First-principles data

r²SCAN+rVV10 run on a-SiO₂ (4.1 OH/nm²), WCl5 adsorbed on a full inhibitor layer of (dimethylamino)trimethylsilane (bound by SiMe3(NMe2) + H* → SiC3H9* + C2H7N; 2.8 per nm²), 1.45 nm² cell (remark: not checked against measurements; one patch of a glass that a learned potential made; the slab has a lower form) finished: molecular ΔE_ads (negative for binding) = -0.57 eV